Computed values

Within HSE06, a Zn vacancy with added H near the interface of amorphous Al2O3 on amorphous InGaZn4O7 (2.4 Å into the amorphous InGaZn4O7 from interface 1) (remark: one site in one model; a metastable level; this method missed its lab check) is found to have a thermodynamic charge-state transition energy (+1/0) measured from the valence band top of amorphous InGaZn$_{4}$O$_{7}$ of 1.21 eV.
Within HISS, an O vacancy with 2 neighboring O replaced by 2 N, near the a-HfO$_{2}$/a-InGaZn$_{4}$O$_{7}$ interface (in the amorphous InGaZn$_{4}$O$_{7}$, 0.6 Å away from interface 1) (remark: one site in one model; a metastable level in HSE06; a nearby site is lower; a lower state of another sort isn't counted; the defect moves or rebonds away from this site; includes a wider rearrangement of the stack; an unsure charge correction; the same calculation in HSE06 missed its lab check) is found to have a thermodynamic charge-state transition energy (+3/+2) measured from the valence band top of amorphous InGaZn$_{4}$O$_{7}$ of 1.25 eV.